DFT results

compound	system	functional	remark	result
hydroxylated hexagonal La2O3(0001), with 10.0 OH per nm²	surface O atom (bonded to 5 La; 3.3 Å below the adsorbate-free surface's top heavy atom) beside reacted Cl2 (split into 2 × Cl (on La)), coverage 0.83 per nm²	r2SCAN ΔSCF on r2SCAN+rVV10 geometries	its lab check passed, but had no case like this; one of several forms of this termination; the surface is metastable, as it has a lower form; the substrate's O line converged slowly; other products may be lower	initial-state O 1s chemical shift referenced to the substrate signal -0.27 eV
clean Mo(110)	O atom (bonded to C, and to 2 Mo of the surface; one of 2 alike) of intact adsorbed tricarbonyl(2,3-dimethylbutadiene)ruthenium, adsorbed at a surface density of 0.89 × 10¹⁴ per cm²	r2SCAN ΔSCF on r2SCAN+rVV10 geometries	not checked against measurements; at best metastable, as a reacted form is lower	initial-state part of the O 1s shift (relative to O bonded to C in gaseous Ru(dmbd)(CO)3, after adding the adsorbate-free surface's work function) -0.15 eV
bilayer of a-Hf₀.₅Zr₀.₅O₂ on top of a-SiO₂	O atom (bonded to 3 Hf at 1.99 to 2.27 Å; 3.3 Å from the defect's centre; 4.3 Å into the amorphous Hf0.5Zr0.5O2 from the interface) at interstitial H (charge -2; spin moment 1 μB; 4.5 Å into the amorphous Hf0.5Zr0.5O2 from the interface) in a stack	PBEsol ΔSCF on HSE06 geometries	atoms' shifts narrowly missed their lab check; one small model of the interface; includes a wider rearrangement of the stack	O 1s core-level shift in the initial-state approximation, with respect to the same atom in the absence of the defect -0.27 eV; final-state component of the O 1s CLS vs. the same atom in the defect-free cell -0.01 eV
HfO₂/SiO₂ on Si₀.₇₅Ge₀.₂₅(001) pseudomorphically strained to Si	O atom (bonded to 2 Si at 1.63 to 1.64 Å with an angle of 143°; 4.3 Å from the defect's centre; 0.6 Å into the amorphous SiO2 from the Si0.75Ge0.25/SiO2 interface at the channel's upper face) at a Si vacancy with added H (charge 0; spin moment 1 μB; 2.7 Å into the Si0.75Ge0.25 from the Si0.75Ge0.25/SiO2 interface at the channel's upper face) in a stack	PBEsol ΔSCF on HSE06 geometries	atoms' shifts narrowly missed their lab check; one small model of the interface; the alloy is an ordered stand-in	O 1s core-level shift in the initial-state approximation, with respect to the same atom in the absence of the defect 0.12 eV; final-state component of the O 1s CLS vs. the same atom in the defect-free cell -0.15 eV
fluorinated (-111) surface of monoclinic HfO₂ with 18.3 F atoms per nm²	O atom (bonded to H and O) of intact adsorbed H2O2, adsorbed at a surface density of 0.76 × 10¹⁴ per cm²	r2SCAN ΔSCF on r2SCAN+rVV10 geometries	its lab check passed, but had no case like this; the surface is metastable, as it has a lower form; a bond of the surface opens	initial-state O 1s chemical shift referenced to the substrate signal 1.87 eV
β-Si₃N₄ (10-10) with surface densities of 4.5 nm⁻² for NH₂ and 4.5 nm⁻² for NH	O atom (bonded to N and Si of the surface) of adsorbed atomic O, adsorbed at a surface density of 0.76 × 10¹⁴ per cm²	r2SCAN ΔSCF on r2SCAN+rVV10 geometries	not checked against measurements; at best metastable, as a reacted form is lower; a bond of the surface opens	initial-state O 1s chemical shift referenced to O bonded to 2 H atoms in the free H₂O molecule 0.17 eV